Simulation summary

compound  space group  theory  result
triclinic TiAlCa2Si2O9F  No. 2  DFT (r2SCAN)  mean Bader basin volume (Ca) 11.7 Å³; mean Bader basin volume (Al) 3.1 Å³; mean Bader basin volume (Ti) 6.7 Å³; mean Bader basin volume (Si) 2.8 Å³; mean Bader basin volume (O) 14.2 Å³; mean Bader basin volume (F) 11.3 Å³
tetragonal NiMn4Hf5  No. 123  DFT (r2SCAN)  mean Bader basin volume (Hf) 15.4 Å³; mean Bader basin volume (Mn) 17.9 Å³; mean Bader basin volume (Ni) 17.4 Å³
monoclinic C18H16FNO  No. 4  r2SCAN+rVV10  mean Bader basin volume (C) 10.1 Å³; mean Bader basin volume (H) 6.6 Å³; mean Bader basin volume (O) 12.4 Å³; mean Bader basin volume (N) 11.4 Å³; mean Bader basin volume (F) 16.5 Å³
rhombohedral Sr3Sc2Se6O18  No. 167  DFT (r2SCAN)  mean Bader basin volume (Sr) 17.4 Å³; mean Bader basin volume (Sc) 8.4 Å³; mean Bader basin volume (Se) 16.8 Å³; mean Bader basin volume (O) 15.9 Å³
orthorhombic OsF6  -  r2SCAN+rVV10  mean Bader basin volume (Os) 9.4 Å³; mean Bader basin volume (F) 13.8 Å³
tetragonal CuBaSeF  No. 129  DFT (r2SCAN)  mean Bader basin volume (Ba) 24.2 Å³; mean Bader basin volume (Cu) 14.2 Å³; mean Bader basin volume (Se) 28.6 Å³; mean Bader basin volume (F) 14.7 Å³
orthorhombic PbBaGeO4  No. 19  DFT (r2SCAN)  mean Bader basin volume (Ba) 23.7 Å³; mean Bader basin volume (Pb) 26.2 Å³; mean Bader basin volume (Ge) 8.1 Å³; mean Bader basin volume (O) 16.1 Å³
monoclinic Sr2TiO9As2  No. 9  DFT (r2SCAN)  mean Bader basin volume (Sr) 16.6 Å³; mean Bader basin volume (Ti) 7.0 Å³; mean Bader basin volume (As) 7.5 Å³; mean Bader basin volume (O) 14.3 Å³